Simulation summary

Q: What does DFT (r2SCAN) give for Si substituting for Ga in Ti6Ga2N (P4/mmm) (1 in 8)?
A: The lattice constant a is 4.089 Å, the lattice constant c is 7.922 Å, the mean distance from the doped site to its 12 nearest neighbours is 2.787 Å and the change in volume per atom is -0.448 %.

Q: What does r2SCAN+rVV10 give for a Ge-for-Sn substitution in SnB2O3F2 (P31m) (substituted fraction x = 1/8)?
A: The lattice constant a is 4.485 Å, the lattice constant c is 4.665 Å, the mean distance from the doped site to its 3 nearest neighbours is 2.066 Å and the change in volume per atom is -0.610 %.